First-principles data

## Li2SrAsH [Cmcm]
DFT-r2SCAN results
formation enthalpy: -0.89 eV/atom

## AuCu4Mg3Zn [Fmm2]
DFT-r2SCAN results
ρ_calc: 7.400 g/cm3
nearest-neighbor distance averaged over all atoms: 2.613 Å
lattice parameter along the a axis: 3.752 Å
lattice parameter b: 12.03 Å
unit-cell parameter c: 11.72 Å
average distance d_avg from Zn to the 12 nearest atoms: 2.743 Å

## Si13C [Imm2]
DFT-r2SCAN results
lattice parameter along the a axis: 3.735 Å
lattice parameter b: 26.30 Å
unit-cell parameter c: 5.274 Å

## hexagonal Ca2 Pd3 Sb1 [P6_3/mmc, No. 194], Sn substituting for Sb, 1-in-6 replacement
AM05 results
density of states within about 0.4 eV of the Fermi energy: 0.487 states/eV per atom

## Sb6S2Se4Te3 [P1], neutral Sb-on-Se antisite (site 1 of 4), 30-atom cell, from the pure elements
SevenNet-l3i5+D3(BJ) (machine-learned potential) results
remark: doubtful: it relaxed to a cell whose proportions differ from the given one's by over 8%
defect formation enthalpy ΔHf: 0.73 eV

## monoclinic Bi2 S3 Sb2 Te3 [Pm, No. 6]
rVV10 results
formation enthalpy: -0.27 eV/atom

## cubic Mo15 Ta1 [Pm-3m, No. 221], W substituting for Mo (site 2 of 4), 1-in-30 replacement
r2SCAN+SOC results
remark: doubtful: it includes the strain energy of another functional's geometry
substitution energy: 0.02 eV

## orthorhombic Fe1 Ir1 Pt1 V1 [Pmmm, No. 47], Co substituting for Fe, 1-in-8 replacement
DFT-PBEsol results
remark: doubtful
density of states within about 0.4 eV of the Fermi energy: 0.837 states/eV per atom
spin polarization near the Fermi level: -33.47 %
total spin moment ms of the cell: 11.16 Bohr magnetons
highest spin magnetic moment among all atomic sites: 2.288 Bohr magnetons

## monoclinic Cd1 In7 Se8 [Pm, No. 6], intermediate pair
PET-OMat-S+D3(BJ) (machine-learned potential) results
pairwise interaction energy ΔE_int (positive = repulsive): 0.457 eV

## orthorhombic Ir1 O7 Y3 [Cmcm, No. 63]
DFT-r2SCAN results
formation enthalpy: -2.94 eV/atom

## tetragonal Rh1 Zn4 Zr5 [P4/mmm, No. 123], neutral missing Zn atom (8-fold site), supercell of 40 atoms
DFT-r2SCAN results
mean outward displacement of first-shell atoms from the defect site: -0.079 Å
largest atomic shift in the host crystal: 0.095 Å

## hexagonal Ca2 I1 N1 [P6_3/mmc, No. 194], neutral missing I atom, supercell of 32 atoms
DFT-HSE06 results
remark: doubtful: the run may have ended in a false, metastable or unconverged electronic or spin state
calculated largest spacing between adjacent energy levels near the Fermi level: 1.589 eV
calculated energy of the lowest unoccupied state relative to the highest occupied state: 0.000 eV
total spin moment ms of the cell: 0.500 Bohr magnetons
highest spin magnetic moment among all atomic sites: 0.009 Bohr magnetons

## orthorhombic Rh3 Ta2 [Fdd2, No. 43], (010)-oriented surface, 13.1 Å thick film
DFT-r2SCAN results
surface energy per unit area: 2.89 J/m2

## hexagonal Al3 Co1 Sc3 Sn2 [P-62m, No. 189], (10-10)-oriented surface, 18.0 Å thick film
DFT-HSE06 results
remark: doubtful: it includes the strain energy of another functional's geometry
surface energy per unit area: 1.10 J/m2

## InN [F-43m], W substituting for In, 1 in 27
DFT-HSE06 results
remark: doubtful: it includes the strain energy of another functional's geometry
substitution energy: 0.99 eV

## orthorhombic Ca2 Ni3 Si4 Zn1 [C222, No. 21], Fe substituting for Ni (4-fold site), 1-in-9 replacement
DFT (LDA) results
remark: doubtful
total spin moment ms of the cell: 1.342 Bohr magnetons

## orthorhombic Ca1 O5 V2 [Pmmn, No. 59]
GW (G0W0 from r2SCAN) results
remark: doubtful
calculated largest spacing between adjacent energy levels near the Fermi level: 2.690 eV

## orthorhombic In1 Ir2 O7 Y1 [Imma, No. 74]
DFT-r2SCAN results
isotropic aggregate VP: 6.215 km s⁻¹
polycrystalline transverse sound velocity: 3.312 km s⁻¹
Debye temperature derived from elastic moduli: 486.3 K

## Au1 Ni1 Pd1 Ti1, (100) slab, approximately 8 Å thick
DFT-HSE06 results
calculated bandgap energy: 0.00 eV

## tetragonal B5 N4 P1 [I-4, No. 82], (100)-oriented surface, 12.1 Å thick film
r2SCAN+D4 results
surface energy per unit area: 3.90 J/m2

## monoclinic Ag1 Br4 Cl1 Pb2 [C2/m, No. 12], (100)-oriented surface, 11.9 Å thick film
DFT-PBEsol results
surface energy per unit area: 0.32 J/m2

## rhombohedral cadmium carbodiimide (CdCN2) [R-3m, No. 166], Al substituting for Cd, 1-in-8 replacement
DFT-PBEsol results
substitution energy: -1.40 eV

## rhombohedral Co1 Cu2 Ni1 [R3m, No. 160], (11-20)-oriented surface, 7.4 Å thick film
DFT (LDA) results
magnetic moment per atom: 0.55 Bohr magnetons per atom

## tetragonal Ag4 Br1 Cl2 I1 [I-4, No. 82]
DFT-r2SCAN results
formation enthalpy: -0.52 eV/atom